Computed values

Crystal	Symmetry	Theory	Reflectance (450 nm) [%]	Reflectance (550 nm) [%]	Reflectance (633 nm) [%]	Reflectance (650 nm) [%]
SrCu₂GaAl	P4/nmm, #129	r2SCAN	67	72	76	77
BaHfSb₂	R3̄m, #166	r²SCAN+rVV10	38	34	42	43
Y₃Mg₃Rh₂Ir	P6̄2m, #189	r2SCAN	54	56	59	60
LaMg₂GeSi	I4mm, #107	r2SCAN	47	52	51	51
Mg₂Pd₅Au	I4/mmm, #139	r2SCAN	59	55	57	57
PdPt₂B	Cmcm, #63	r2SCAN	51	58	62	63
Y₂ScPd₅Al₂	P4/mbm, #127	r2SCAN	31	48	57	59
Pd₆Zn₅Al	Immm, #71	r2SCAN	45	55	64	66
V₃Ir₄Al₈	Pm3̄m, #221	r2SCAN	42	42	48	49
W2Mo	C2/m	r2SCAN	53	56	57	57
Ba₂RhZn₆	P3̄m1, #164	r2SCAN	56	55	57	58
BaPd6Au6	Immm	r2SCAN	46	51	56	57